First-principles data

HSE gives a vacancy of O next to a vacancy of O in cubic Y2O3 (Ia-3) (charge -1, spin 1/2, about C2 symmetry, nucleus: Y with 5 O at 2.23 to 2.33 Å, 3.56 Å from the atom with the most spin, mean of 2 alike) (remark: hardly checked against measurements for such a metal; the orbital term is left out, and may be large; the isotropic part lacks core polarization) an yttrium-89 principal hyperfine coupling closest to zero of 4.48 MHz, an intermediate-magnitude principal component of A(⁸⁹Y) of 5.03 MHz and a largest-magnitude principal component of A(⁸⁹Y) of 6.68 MHz.